Within r2SCAN+D3(BJ)-ATM, Cd6ZnS4Se3 (#160) is found to have a calculated largest Eg near the Fermi energy of 1.135 eV and a calculated electronic gap between occupied and empty levels of 1.135 eV.

Within HISS, a Cu dopant on a Ni site (CuNi) in Ni2Mn3O8 (#12) (substituted fraction x = 1/8) is found to have a calculated largest Eg near the Fermi energy of 3.809 eV, a calculated electronic gap between occupied and empty levels of 3.809 eV, a total spin moment ms of the cell of 21 μ_B and a highest spin magnetic moment among all atomic sites of 2.730 μ_B.

A Te dopant on a Bi site (TeBi) (site 1 of 2) in NaScBi2O6 (#146) (doped with 12.5% tellurium) was studied in HSE06, where its calculated largest Eg near the Fermi energy equals 1.433 eV and its calculated electronic gap between occupied and empty levels equals 0.000 eV.

ordered HfS0.2Se1.8 (#156) was studied in rVV10, where its calculated largest Eg near the Fermi energy equals 0.464 eV and its calculated electronic gap between occupied and empty levels equals 0.464 eV.

BiGaO3 (#2) was studied in r2SCAN, where its calculated largest Eg near the Fermi energy equals 3.571 eV and its calculated electronic gap between occupied and empty levels equals 3.571 eV.

A Ru dopant on an Al site (RuAl) in rhombohedral lanthanum aluminate (#167) (substituted fraction x = 1/8) was studied in r2SCAN+D3(BJ)-ATM (remark: doubtful: the run may have ended in a false, metastable or unconverged electronic or spin state), where its calculated largest Eg near the Fermi energy equals 2.258 eV and its calculated electronic gap between occupied and empty levels equals 0.000 eV. Experiment gives undoped LaAlO3 (perovskite, R-3c) a band gap of 5.6 eV.

Within HSE06, a Lu dopant on a Hf site (LuHf) in cotunnite hafnium oxide (substituted fraction x = 1/8) is found to have a calculated largest Eg near the Fermi energy of 4.808 eV and a calculated electronic gap between occupied and empty levels of 0.000 eV. In experiments on undoped HfO2 (phase not stated), the band gap is 6.07 eV.

Within r2SCAN, Cs6Na3Ir3O2Cl16 (#1) (near configuration) is found to have a calculated largest Eg near the Fermi energy of 0.708 eV and a calculated electronic gap between occupied and empty levels of 0.708 eV.